H interstitial in 3:1:2 (In:Sn:Zn) amorphous In-Sn-Zn oxide, simulation cell of 145 atoms, sample ID 6 | HSE06 + transition-state theory with r2SCAN prefactors (remark: a learned potential made the glass; the activation energy is too high, to judge by measurements on In-Ga-Zn oxides) | Ea from an Arrhenius fit of the defect diffusivity over 100–400 °C, charge state +1 1.12 eV | log10 of the Arrhenius prefactor of the diffusivity in cm²/s for charge +1 between 100 and 400 °C -1.2
interstitial H in amorphous In-W oxide (In:W = 5:1), 165-atom sample no. 4 | HSE06 (relaxed in HSE06) + transition-state theory with r2SCAN prefactors (remark: a learned potential made the glass; the activation energy is too high, to judge by measurements on In-Ga-Zn oxides) | Ea from an Arrhenius fit of the defect diffusivity over 100–400 °C, charge state +1 1.30 eV | log10 of the Arrhenius prefactor of the diffusivity in cm²/s for charge +1 between 100 and 400 °C -1.5
a-In-Sn-O (In:Sn = 5:1) containing an H_i defect, simulation cell of 155 atoms, sample ID 1 | HSE06 (relaxed in HSE06) + transition-state theory with r2SCAN prefactors (remark: a learned potential made the glass; the activation energy is too high, to judge by measurements on In-Ga-Zn oxides) | Ea from an Arrhenius fit of the defect diffusivity over 100–400 °C, charge state +1 1.27 eV | log10 of the Arrhenius prefactor of the diffusivity in cm²/s for charge +1 between 100 and 400 °C -2.2
interstitial hydrogen in amorphous SnO₂, mean value over samples | r2SCAN + transition-state theory (remark: a learned potential made the glass; the activation energy is too high, to judge by measurements on In-Ga-Zn oxides) | Ea from an Arrhenius fit of the defect diffusivity over 100–400 °C, charge state +1 1.21 eV
a-Ga-Zn-O (Ga:Zn = 2:1) containing an H_i defect, simulation cell of 168 atoms, sample ID 7 | r2SCAN + transition-state theory (remark: a learned potential made the glass; the activation energy is too high, to judge by measurements) | Ea from an Arrhenius fit of the defect diffusivity over 100–400 °C, charge state +1 0.93 eV | log10 of the Arrhenius prefactor of the diffusivity in cm²/s for charge +1 between 100 and 400 °C -2.7
interstitial H in amorphous In-Hf-Zn oxide (In:Hf:Zn = 3:1:2), 145-atom sample no. 1 | HISS + transition-state theory with r2SCAN prefactors (remark: a learned potential made the glass; the activation energy is too high, to judge by measurements on In-Ga-Zn oxides) | Ea from an Arrhenius fit of the defect diffusivity over 100–400 °C, charge state +1 1.06 eV | log10 of the Arrhenius prefactor of the diffusivity in cm²/s for charge +1 between 100 and 400 °C -2.9
interstitial H in amorphous In-Ga-Mg oxide (In:Ga:Mg = 1:1:1), 154-atom sample no. 2 | HSE06 (relaxed in HSE06) + transition-state theory with r2SCAN prefactors (remark: a learned potential made the glass; the activation energy is too high, to judge by measurements on In-Ga-Zn oxides) | Ea from an Arrhenius fit of the defect diffusivity over 100–400 °C, charge state +1 0.91 eV | log10 of the Arrhenius prefactor of the diffusivity in cm²/s for charge +1 between 100 and 400 °C -2.8